Within DFT-r2SCAN, MgGa2SiN4 (No. 121) (-3% biaxial strain in the (001) plane) is found to have a V/N of 10.7 Å3/atom.
Within WC, PtAu2Zn (No. 123) is found to have a V/N of 15.8 Å3/atom.
ordered InGa0.5Al0.5O3 (No. 187) (+0.8% biaxial strain in the (0001) plane) was studied in PET-OMAD-S (machine-learned potential), where its V/N equals 11.4 Å3/atom.
Within DFT-PBEsol, GaB2N2P (I-4m2) (-1.2% biaxial strain in the (001) plane) is found to have a theoretical band gap Eg of 0.76 eV.
AgIn2BiS2 (I-4m2) was studied in PET-MAD-S 1.6 (machine-learned potential), where its ΔEf equals -0.33 eV atom⁻¹.
LiCuAl2S4 (No. 82) was studied in DFT-r2SCAN, where its CBM effective mass equals 0.42 m0.
Within DFT-r2SCAN, Sn7SSe5Te (No. 160) (remark: doubtful: the gap is so narrow that the bands may be inverted) is found to have a CBM effective mass of 0.14 m0.
LiBeP (No. 166) was studied in DFT-PBEsol, where its lowest Γ-point phonon frequency excluding acoustic modes (imaginary reported as negative) equals 123.8 cm⁻¹, its mean κ_lat (T = 300 K) equals 15.18 W/mK, its lattice thermal conductivity κ⊥ (normal to c) at 300 K equals 18.45 W/mK, its lattice thermal conductivity parallel to c (300 K) equals 8.628 W/mK, its directionally averaged lattice thermal conductivity at 300 K without isotope scattering equals 15.40 W/mK and its relative permittivity εr (electronic contribution, averaged over directions) equals 7.830.